Q: What does DFT-PBEsol give for Pt$_{4}$Ni (I4/m)?
A: The net magnetic moment is 0.21 μB/atom.

Task: estimate the DFT-PBEsol result for MnNbVO$_{6}$ (P1).
Answer: net magnetic moment 0.56 μB/atom

Task: estimate the TASK result for Fr$_{2}$MnI$_{2}$Cl$_{4}$ (I4/mmm) (+1% biaxial strain in the (001) plane, other dimensions held).
Answer: net magnetic moment 0.33 μB/atom

Q: What does r²SCAN-L give for 1T-VS$_{2}$ (+2.4% uniaxial strain along [11-20])?
A: The net magnetic moment is 0.33 μB/atom.